Computed values

1. Pt1 Rh1 Sn2 Sr1 (P4/nmm): r2SCAN meta-GGA stiffness coefficient c11 144 GPa, stiffness coefficient c12 66.1 GPa, stiffness coefficient c13 83.3 GPa, stiffness coefficient c33 145 GPa, stiffness coefficient c44 37.9 GPa, stiffness coefficient c66 41.7 GPa
2. SrLaPd2 (Amm2): r2SCAN meta-GGA reflectance (λ = 450 nm) 44 %, reflectance (λ = 550 nm) 42 %, reflectance (λ = 633 nm) 46 %, reflectance (λ = 650 nm) 47 %
3. Bi2 Mg7 Sn2 (Cmmm): HSE06 hybrid DFT calculated lowest direct bandgap 0.18 eV, calculated band gap in the presence of spin-orbit coupling 0.00 eV
4. Pd4 Ti5 V1 (P4/mmm): r2SCAN meta-GGA ωp 3.46 eV, Fermi-surface rms average of vF 2.87 ×10⁵ m/s, ρ·λ 13.0 ×10⁻¹⁶ Ω m², plasma frequency along the direction where it is lowest 2.74 eV, highest plasma frequency ωp in any direction 3.76 eV, best-axis ρλ 11.1 ×10⁻¹⁶ Ω m²
5. SrCuH3 (Cmc21): r2SCAN meta-GGA heat of formation -0.42 eV atom⁻¹
6. C₇H₁₁KO₉S (P1̄): r2SCAN+rVV10 electron effective mass at 2° from the a axis 12 m_0
7. C18H18FNO (P-1): r2SCAN+rVV10 shifted to the HSE06 gap refractive index for 589 nm light polarised at an angle of 40° to the b-axis 1.64, index of refraction at 34° to the a-axis for a wavelength of 589 nm 1.80, refractive index for 589 nm light polarised at an angle of 51° to the b-axis 1.92
8. Tl2ErInI6 (R3): r2SCAN+rVV10 shifted to the HSE06 gap refractive index for 589 nm light polarised normal to the c axis 2.39, refractive index for 589 nm light polarised parallel to the c-axis 2.30
9. Cr1 Cu3 O16 P4 (Pm): r2SCAN meta-GGA net magnetic moment μ 0.12 μB/atom
10. Au1 Hf2 Nb1 (P4/mmm): r2SCAN meta-GGA CIE L* 78, a* 1, CIE 1976 b* coordinate 5, C* value in CIELAB color space 5
11. Bi1 Cu4 Mg1 (F4̄3m): r2SCAN meta-GGA absorption cross section per unit volume of a small sphere in water from 400 to 700 nm 14 μm²/μm³, absorption cross section per unit volume of a small sphere in water from 700 to 1350 nm 3.4 μm²/μm³
12. Bi2 Cs3 Rb3 (P3m1): r2SCAN+rVV10 distance to the convex hull 25 meV per atom, energy of cohesion 1.74 eV atom⁻¹, density 4.20 g cm⁻³, ΔHf (incl. SOC) -0.502 eV atom⁻¹
13. Eu3 O12 Sb5 (I4̄3m): r2SCAN meta-GGA net magnetic moment μ 0.90 μB/atom
14. Bi2 Ca1 Zn2 (P3̄m1): HSE06 hybrid DFT calculated band gap in the presence of spin-orbit coupling 0.00 eV
15. Co1 Fr2 Li2 O4 (P1̄): r2SCAN+U mh* (8° from b) 5.0 m_0, hole effective mass at 19° from the a axis 37 m_0
16. RbAgZrTe2S (P21/m): r2SCAN+rVV10 zz component of the Rb electric-field-gradient tensor in its principal axis system 2.51 ×10²¹ V/m², EFG asymmetry parameter η at the Rb site 0.42, absolute value of the nuclear quadrupole coupling constant of rubidium 8.11 MHz, frequency of the uppermost Rb NQR line 4.17 MHz, zz component of the Ag electric-field-gradient tensor in its principal axis system -1.03 ×10²¹ V/m², EFG asymmetry parameter η at the Ag site 0.93